## IrNiSi4 (R-3m)
MACE-MPA-0 (machine-learned potential) results
bulk modulus K: 169 GPa

## CeYCo4Si4 (C2/m)
PET-OMat-S (machine-learned potential) results
bulk modulus K: 139 GPa

## CdIn2HfO6 (P-6m2)
SevenNet-l3i5 (machine-learned potential) results
bulk modulus K: 118 GPa

## Ti2CoAl (P4/mmm)
PET-OMat-S (machine-learned potential) results
bulk modulus K: 125 GPa

## ScInN2 (R-3m)
PET-OMAD-S+D3(BJ) (machine-learned potential) results
bulk modulus K: 202 GPa

## PbCrO3 (Pm-3m)
PET-OMat-S (machine-learned potential) results
remark: not the ground state
bulk modulus K: 150 GPa
expt.: bulk modulus 59 GPa (cubic perovskite, low-pressure phase, 298 K, equation-of-state fit with pressure derivative fixed at 4, high-pressure XRD)

## SrMg2Bi2 (P-3m1), on the lattice of CaMg2Bi2
SevenNet-l3i5 (machine-learned potential) results
bulk modulus K: 46 GPa

## Ag2Sc2TeSe3 (Fmm2)
DFT-PBEsol results
bulk modulus K: 52 GPa

## FeCoCu (P3m1)
EAM (force field) results
bulk modulus K: 142 GPa

## ZnHg3Te4 (Cm)
MACE-MPA-0 (machine-learned potential) results
bulk modulus K: 35 GPa

## Ba4Se3O (Pm-3m)
MACE-MPA-0 (machine-learned potential) results
bulk modulus K: 42 GPa

## Cu2AlGaO4 (P-3m1)
MACE-MPA-0 (machine-learned potential) results
bulk modulus K: 151 GPa

## In2Ga3AlP6 (Cm)
GFN1-xTB (tight binding) results
bulk modulus K: 61 GPa

## InCrO3 (R3c)
PET-OMat-S (machine-learned potential) results
bulk modulus K: 168 GPa

## TiNb2Mo3N6 (P3m1)
PET-OMAD-S (machine-learned potential) results
bulk modulus K: 322 GPa

## 1T-SnSe2 (P-3m1)
optB88-vdW results
bulk modulus K: 32 GPa

## NiSe (Fm-3m)
DFT-PBE results
bulk modulus K: 110 GPa

## PtTe2 (P-3m1)
PBE+D3(BJ) results
bulk modulus K: 72 GPa

## In4Se3S (P3m1)
r2SCAN+D3(BJ) results
bulk modulus K: 28 GPa

## Cu3SbTe4 (Pm-3m)
DFT-PBEsol results
bulk modulus K: 72 GPa

## HfFePdSi2 (I-4m2)
PET-OMat-S (machine-learned potential) results
bulk modulus K: 176 GPa

## PbSi4C5 (I-4)
SevenNet-l3i5 (machine-learned potential) results
bulk modulus K: 180 GPa

## NbW (Pm-3m)
DFT-PBE results
bulk modulus K: 234 GPa

## Sc2GaN3 (I4/mmm)
WC results
bulk modulus K: 206 GPa